Task: estimate the r2SCAN+U result for BiCaCrO₅ in Pbca (remark: the magnetic order is undecided).
Answer: magnetic moment 0.12 μB/atom

Task: estimate the r2SCAN+rVV10 result for AgCuIn₂S₈Sn₂ in Imm2.
Answer: magnetic moment 0.00 μB/atom

Task: estimate the DFT-r2SCAN result for calcium trisulfide (CaS₃) in P4̄2₁m.
Answer: magnetic moment 0.00 μB/atom

Q: What does DFT-r2SCAN give for HfPt₅Si in P4/mmm?
A: The magnetic moment is 0.00 μB/atom.